Calculations on A15 Cr3Pt (Pm-3n) with PBEsol+DMFT yield a largest lasting moment of a d shell in the paramagnet of 0.625 μB and a largest instantaneous moment of a d shell of 2.150 μB.
Calculations on the Zr2NiSi2(010) surface (C2/m) (5.8 Å film) with PBEsol+DMFT yield a largest lasting moment of a d shell in the paramagnet of 0.039 μB, a largest instantaneous moment of a d shell of 1.032 μB and a mass enhancement of the quasiparticles of 1.036.
Calculations on NbZn7Se8 (P-4m2) (far pair) with PBEsol+DMFT yield a largest lasting moment of a d shell in the paramagnet of 2.396 μB and a largest instantaneous moment of a d shell of 2.667 μB.
With PBEsol+DMFT, we obtain for FeGa (R-3m) a largest lasting moment of a d shell in the paramagnet of 1.430 μB and a largest instantaneous moment of a d shell of 2.127 μB.
Calculations on a two-dimensional structure of MnAsS4 (C2/m) (1 layer) with PBEsol+DMFT yield a largest lasting moment of a d shell in the paramagnet of 2.420 μB and a largest instantaneous moment of a d shell of 2.810 μB.
Calculations on 1T-vanadium diselenide with PBEsol+DMFT yield a largest lasting moment of a d shell in the paramagnet of 0.665 μB, a largest instantaneous moment of a d shell of 1.949 μB and a mass enhancement of the quasiparticles of 1.661.
With PBEsol+DMFT, we obtain for Li2TlMnBr6 (P-1) a largest lasting moment of a d shell in the paramagnet of 4.202 μB and a largest instantaneous moment of a d shell of 4.287 μB.
With PBEsol+DMFT, we obtain for a neutral molybdenum vacancy defect (site 1 of 2) in Mo3VTe8 (P-6m2) (36-atom cell) a largest lasting moment of a d shell in the paramagnet of 0.776 μB and a largest instantaneous moment of a d shell of 2.017 μB.
Calculations on Cs3CoCl5 (I4/mcm) with PBEsol+DMFT yield a largest lasting moment of a d shell in the paramagnet of 2.881 μB and a largest instantaneous moment of a d shell of 2.902 μB.
With PBEsol+DMFT, we obtain for neutral chromium on the copper site in BaCuCrAs2 (I-4m2) (25-atom cell) a largest lasting moment of a d shell in the paramagnet of 3.321 μB and a largest instantaneous moment of a d shell of 3.626 μB.
Calculations on a neutral Lu vacancy (20-fold site) in LuFe4B (P6/mmm) (36-atom cell) with PBEsol+DMFT yield a largest lasting moment of a d shell in the paramagnet of 1.847 μB and a largest instantaneous moment of a d shell of 2.404 μB.
Calculations on Rb3RhF6 (P-1) with PBEsol+DMFT yield a largest lasting moment of a d shell in the paramagnet of 0.000 μB and a largest instantaneous moment of a d shell of 0.792 μB.